Simulation summary

formula & symmetry & case & theory & remark & ΔE_f [eV] \\
\hline
RhCo2Al4 & R-3m & neutral Rh vacancy, 28-atom cell, from the pure elements & r2SCAN+rVV10 & - & 2.8 \\
InAlPAs & I212121, No. 24 & neutral aluminum vacancy, supercell size: 32 atoms, reference: pure elements & SevenNet-l3i5 (machine-learned potential) & - & 3.0 \\
eta2-AlCu & - & neutral copper vacancy (site 2 of 3), Al-rich environment, 30 atoms per supercell & PET-MAD-S 1.6 (machine-learned potential) & - & 0.6 \\
Hf2ZrVSe8 & P2/m, No. 10 & neutral hafnium vacancy (site 2 of 2), supercell size: 24 atoms, reference: pure elements & r²SCAN & doubtful: it includes the strain energy of another functional's geometry & 7.7 \\
WMo2VSe8 & Pmm2, No. 25 & neutral hydrogen interstitial, supercell size: 24 atoms, reference: pure elements & r2SCAN-L & doubtful: it includes the strain energy of another functional's geometry & -0.1 \\
Ba2Pt3PdGe4 & P-4m2, No. 115 & neutral germanium vacancy (site 3 of 3), supercell size: 30 atoms, reference: pure elements & rMS-RPBEl & doubtful: it includes the strain energy of another functional's geometry & 1.4 \\
Mg4RhPd2Au & R-3m & neutral Au-on-Rh antisite, 32-atom cell, from the pure elements & HSE & doubtful: it includes the strain energy of another functional's geometry & 0.1 \\
Ta5NbN3 & R3, No. 146 & neutral nitrogen vacancy, supercell size: 36 atoms, reference: pure elements & GGA-PBEsol & - & 2.7 \\